bond scission of adsorbed CH3N that gives CH2N* and H* on nickel (111) | harmonic transition-state theory on optB88-vdW//rev-vdW-DF2 (remark: the same calculation in rev-vdW-DF2 missed its lab check on barriers) | log10 of the forward rate constant in s⁻¹ (200 °C): 3.9 | log10 of the forward rate constant in s⁻¹ (300 °C): 5.4 | log10 of the forward rate constant in s⁻¹ (400 °C): 6.5 | log10 of the backward rate constant in s⁻¹ (300 °C, per site at unit coverages): 6.3
amorphous In-Ga-Zn oxide (In:Ga:Zn = 2:3:1), O atom (bonded to 3 In and 1 Ga; 2.79 Å from the defect) at an O vacancy holding one H (charge -1; as H on metal; the missing O was bonded to 2 In, 1 Ga and 1 Zn; nearest metals In at 1.5 Å, In at 1.8 Å, In at 2.6 Å, In at 2.8 Å and Ga at 3.4 Å) | DFT (r2SCAN) (remark: not checked against measurements; a learned potential made the glass; metals trap two of the electrons, and in HSE06 such forms are almost never as stable as charge +1; without the cell's charged background, about 0.2 eV higher per unit of positive charge; with the core hole its sign may differ) | initial-state O 1s binding-energy shift (relative to its element's mean in the defect-free film): 0.46 eV | initial-state O 1s binding-energy shift (relative to the same atom without the defect): 0.17 eV
an O vacancy in amorphous Ga2O3, 180-atom sample no. 8 | DD-PBE0 + transition-state theory with r2SCAN prefactors (remark: a learned potential made the glass; not checked against measurements) | log10 of the defect's diffusivity in cm²/s (charge +2, at 100 °C): -20.7 | log10 of the defect's diffusivity in cm²/s (charge +2, at 200 °C): -16.7 | log10 of the defect's diffusivity in cm²/s (charge +2, at 300 °C): -14.2 | log10 of the defect's diffusivity in cm²/s (charge +2, at 400 °C): -12.4
elementary step CH2OH* → HCHO* + H* on the Ru/Si-terminated (110) surface of RuSi in the CsCl structure type | rev-vdW-DF2 | O-H distance in the transition state (breaking bond): 1.35 Å | magnitude of the transition state's imaginary frequency (rigid slab): 1252 cm-1 | net Bader charge on the adsorbate in the transition state: -0.69 e | zero-point correction to the forward barrier: -0.19 eV
α-cristobalite SiO2(101) with 4.9 single silanols per nm², O atom (in C4H11O3Si; bonded to C and Si; accepting an H bond from O) of the adsorbed product of the step O-Si(OEt)3* + H2O → O-Si(OH)(OEt)2* + EtOH (earlier: Si(OEt)4 binds at O-H and loses OEt as EtOH), coverage 0.61 per nm² | HSE06 ΔSCF on r2SCAN+rVV10 geometries (remark: not checked against measurements; the product may have lower forms) | core-level O 1s binding-energy shift (relative to O bonded to C and Si in gaseous Si(OEt)4): 0.64 eV
Al substituting for one Ru atom 0.8 Å beneath the stepped Ru(10-15) surface | r2SCAN+rVV10 on rescaled rev-vdW-DF2 geometries (remark: the same calculation in rev-vdW-DF2 missed its lab check on pure metals) | substitution energy (Al taken from solid Al, Ru returned to solid Ru): -1.72 eV | segregation energy (from the like site 3.9 Å deep, negative if this site is favored): -0.91 eV
HfAl2O5 (amorphous), reaction Al-O + NH3 → Al-NH2 + H-O of one molecule with one Al-O bond, at one 1.83 Å bond picked for a low transition state and for a low product, with the attacked Al bonded to 4 O, and the leaving O to 2 Al and 1 Hf at angles of 109° and 132° to the bond | r2SCAN+rVV10 (remark: this method missed its lab check on reaction energies; a learned potential made the glass; other bonds change too; the search is unsure in glasses with a metal) | free energy of reaction (each gas at 1 bar, 25 °C): 0.50 eV | free energy of reaction (each gas at 1 bar, 400 °C): 1.19 eV | free energy of reaction (each gas at 1 bar, 900 °C): 2.08 eV
the reaction HCHO* → HCO* + H* on Si-terminated MnP-type RhSi(011) (axes b < a < c) | harmonic transition-state theory on optB88-vdW//rev-vdW-DF2 (remark: the same calculation in rev-vdW-DF2 missed its lab check on barriers) | log10 of the forward rate constant in s⁻¹ (200 °C): 3.6 | log10 of the forward rate constant in s⁻¹ (300 °C): 5.2 | log10 of the forward rate constant in s⁻¹ (400 °C): 6.3 | log10 of the backward rate constant in s⁻¹ (300 °C, per site at unit coverages): 7.9 | log10 of the reaction probability per collision from the gas (300 °C): 0.0
substitutional F at the O site in low-density amorphous InGaZnO4 (ρ = 4.75 g/cm³), on the site of the oxygen atom that had bonds of 1.83, 2.00 and 2.06 Å to Ga, Zn and In, EF at the bottom of the conduction band, with respect to ½F2 and ½O2 | hybrid DFT (HSE06) (remark: a learned potential made the glass; not checked against measurements; one site in one model; includes a lasting rearrangement of the glass) | formation energy (charge -1): -0.10 eV
a-Ta2O5 (4.7 OH/nm²), reaction C5H13O2Si* + H* → C3H8 + C2H6O2Si* at a full inhibitor layer of trimethoxy(propyl)silane (bound by Si(nPr)(OMe)3 + H* → SiC5H13O2* + CH4O; 1.6 per nm²), 1.27 nm² surface unit cell | transition-state theory on rev-vdW-DF2//r2SCAN+rVV10 (remark: r2SCAN+rVV10 missed its lab check on layers' densities and losses; one patch of a glass that a learned potential made; the slab has a lower form; with estimated vibrations) | log10 of the rate constant of the forward reaction in s⁻¹ (250 °C): -2.8
the gas-phase reaction AlCpI2 → AlI2 + Cp | rev-vdW-DF2//PBE0-D3(BJ) (remark: not checked against measurements) | reaction enthalpy at 298 K: 289.3 kJ/mol
atomic N adsorbed on Si(111), with one CH3 on each top Si atom, coverage 0.87 per nm² | HSE06-D3//r2SCAN+rVV10 (remark: not checked against measurements; a bond of the surface opens) | adsorption energy (negative if bound): -3.72 eV | adsorption energy (against half a free N2 molecule): 1.19 eV
Hf0.5Zr0.5O2 (polar orthorhombic, Pca2_1) co-doped with Y on 6.25% and Ga on 6.25% of cation sites, with charge-compensating vacancies on 3.12% of the O sublattice, σ = 0, single SQS configuration, Hf14Zr14Y2Ga2O62 | r2SCAN+rVV10 | mean Born effective charge of Y: 3.95 e | mean Born effective charge of Hf: 5.16 e | mean Born effective charge of Zr: 5.26 e | mean Born effective charge of Ga: 3.43 e | mean Born effective charge of O: -2.59 e
gas-phase reaction Te(OMe)2 → TeH(OMe) + HCHO | transition-state theory on ωB97M(2)//PBE0-D3(BJ) (remark: not checked against measurements) | log10 of the high-pressure rate constant in s⁻¹ (200 °C): -8.5 | log10 of the high-pressure rate constant in s⁻¹ (300 °C): -4.7 | log10 of the high-pressure rate constant in s⁻¹ (400 °C): -2.0
a-In-Zn-O (cation ratio In:Zn = 1:3), In atom (with a share of the trapped electrons; neighbours O at 2.13, 2.15, 2.27 and 2.35 Å; nearest metal Zn at 2.70 Å; 6.16 Å from the defect) at interstitial H (charge -1; as a hydroxyl; nearest metals Zn at 2.4 Å, In at 2.5 Å, Zn at 2.6 Å, In at 2.6 Å and Zn at 2.8 Å) | HSE06 on r2SCAN geometries (remark: such values missed their lab check, which had only other elements; a learned potential made the glass; metals trap two of the electrons, and in HSE06 such forms are almost never as stable as charge +1; includes a lasting rearrangement of the glass) | quadrupole coupling C_Q of ¹¹⁵In: 189 MHz | field-gradient asymmetry η: 0.73
diffusion of the Al vacancy along the (01-12) twin boundary in corundum Al2O3, charge state q = -3 | DFT-PBEsol (remark: not checked against measurements; no finite-size charge correction) | migration barrier (along [2-1-10]): 0.79 eV | migration barrier (along [01-1-1]): 1.01 eV | migration barrier in the easiest direction minus the bulk's: -1.33 eV
InP:Sn (F-43m, N_Sn = 7.3×10²⁰ cm⁻³, 3.7% of In sites), periodic dopant array, charge state q = 0, cell fixed to the undoped r2SCAN+rVV10 lattice, no SOC | DFT (r2SCAN) (remark: not checked against measurements; the sampled k-points may miss some valleys) | Fermi level above the conduction band edge (undoped host with as many electrons in jellium): 0.945 eV
amorphous oxide with a metal composition of In:Ga:Zn = 5:1:6, O atom (bonded to 3 In and 1 Zn; 2.91 Å from the defect) at an O vacancy (charge 0; the missing O was bonded to 2 In and 2 Zn; nearest metals Zn at 2.1 Å, In at 2.3 Å, Zn at 2.3 Å, In at 2.5 Å and Zn at 2.9 Å) | DFT (r2SCAN) (remark: not checked against measurements; a learned potential made the glass; it may ionize in a larger cell; with the core hole its sign may differ) | initial-state O 1s binding-energy shift (relative to its element's mean in the defect-free film): 0.58 eV | initial-state O 1s binding-energy shift (relative to the same atom without the defect): 0.57 eV
interstitial O in a stack of amorphous Al2O3 sandwiched between TaN(001) electrodes, embedded 2.9 Å in the electrode at interface 1, 8.0×10¹³ cm⁻² | LAK (remark: one site in one model; the defect moves or rebonds away from this site; includes a wider rearrangement of the stack; not checked against measurements) | formation energy at the electrode's Fermi level (against O2 molecules): -2.75 eV
missing silicon atom on the C49 HfSi2(001) surface terminated by a mixed hafnium–silicon layer, ideal, unreconstructed surface | DFT (r2SCAN) (remark: this method missed its lab check on pure metals' adatoms; this ideal face wouldn't be stable in equilibrium) | migration barrier (along [100]): 1.04 eV | activation energy of diffusion, formation plus migration (along [100], stoichiometric crystal at 300 °C): 2.02 eV | migration barrier counted from the lowest metastable state on its path (along [100]): 0.61 eV | migration barrier (across [100]): 2.24 eV | activation energy of diffusion, formation plus migration (across [100], stoichiometric crystal at 300 °C): 3.22 eV
gaseous C2F5Cl, name: chloropentafluoroethane | PBE0-D3(BJ)//ωB97X-D3(BJ) | vertical ionization energy: 12.65 eV | adiabatic ionization energy: 11.65 eV
ordered Hf0.5Zr0.5O2 in Pc, Mn substitutional on Hf, overall spin moment 3 μB when the defect charge is 0, 4 μB when it is -1 | DFT (r2SCAN) (remark: the host also self-traps holes; such energies were too low in their lab check) | vertical emission energy if radiative (hole capture at charge -1): 0.42 eV | vertical photoionization energy (hole release from charge 0): 3.03 eV
chlorinated (110) surface of rutile TiO2 bearing 2.6 Cl/nm² at terminal sites and 2.6 Cl/nm² at bridging sites, etch step *TiCl2 + *O + HF(g) + H2O(g) → *TiCl2-F + *O-H + H2O(g) (HF splitting its H-F bond over TiCl2 and O, with H2O as the proton's relay), initial bond lengths of one Ti at the site: Ti–O 1.83, 1.84, 1.96, 2.01 Å and Ti–Cl 2.47, 2.50 Å, 1.15 nm² cell | RPBE//r2SCAN+rVV10 (remark: not checked against measurements; a barrierless path may exist; a higher saddle may lie on the way; includes the strain of a crowded layer; other bonds change too; sensitive to the slab's thickness; the barrier may be largely the molecule's release from another site; the product isn't quite the equation's; the saddle covers only a later part of the step; the saddle covers only part of the step) | reverse barrier (from the adsorbed products): 0.26 eV
the gas-phase protolysis Ga(CH3)3 + HCOOH → Ga(HCOO)(CH3)2 + CH4 | ωB97M-V//ωB97X-D3(BJ) | Eckart tunneling factor at the highest transition state (100 °C): 1 | Eckart tunneling factor at the highest transition state (200 °C): 1 | Eckart tunneling factor at the highest transition state (300 °C): 1 | Eckart tunneling factor at the highest transition state (400 °C): 1